Simulation summary

When ReRu [Pm-3m] is calculated with RPBE, the DOS within ~0.2 eV of E_F is 1.621 states/eV per atom, the ⟨v_F⟩ is 4.239 10⁵ m/s, the spin polarization near the Fermi level is 7.14 % and the largest on-site spin moment is 0.412 μ_B.

We ran r2SCAN on the Ta-Nb-W-Mo compound Ta2NbWMo2 [Cmm2, #35] (-0.5% biaxial strain in the (100) plane) and found that its DOS within ~0.2 eV of E_F is 0.678 states/eV per atom, its energy relative to the unstrained structure is 1.090 meV/atom and its ⟨σ_∥⟩ (tension positive) is -2.008 GPa.

We ran LDA on the hafnium molybdenum titanium nitride Hf2MoTi2N5 [Imm2, #44] and found that its DOS within ~0.2 eV of E_F is 0.497 states/eV per atom.

We ran r2SCAN on SrMnOsO4 [I4mm] and found that its DOS within ~0.2 eV of E_F is 0.358 states/eV per atom, its spin polarization near the Fermi level is 12.47 % and its largest on-site spin moment is 3.991 μ_B.